Calculated properties

UThO₄ (P4/mmm, No. 123) by r2SCAN → E_f -3.9 eV atom⁻¹
Zr3Ni (I-42m) by r2SCAN → E_f -0.2 eV atom⁻¹
CuCoS2 (I-42d) by r2SCAN → E_f -0.4 eV atom⁻¹
Bi₂PtRh₂Sb (P6₃/mmc, No. 194) by r2SCAN+rVV10 → E_f -0.3 eV atom⁻¹
MgAs₂O₆ (Pbcn, No. 60) by HSE06 → E_f -1.6 eV atom⁻¹
CrB2 (R-3m) by r2SCAN → E_f -0.2 eV atom⁻¹; vs measured: CrB2 (P6/mmm): formation enthalpy -125.4 kJ/mol (298 K)
ordered Mg₀.₅Hg₀.₅SnP (P-3m1, No. 164) by r2SCAN+rVV10 → E_f -0.2 eV atom⁻¹
Lu2GaSi2 (P4/mbm) by r2SCAN → E_f -0.7 eV atom⁻¹
Mg₂Ag₃AsO₆ (P6₃/mcm, No. 193) by r2SCAN → E_f -1.5 eV atom⁻¹
Ti₂CaO₅ (P2₁, No. 4) by HSE06 → E_f -3.2 eV atom⁻¹
Sc₂BiSbO₈ (Cm, No. 8) by r2SCAN+rVV10 → E_f -2.4 eV atom⁻¹
Bi6Mg16O25 (C2/m) by r2SCAN+U → E_f -2.5 eV atom⁻¹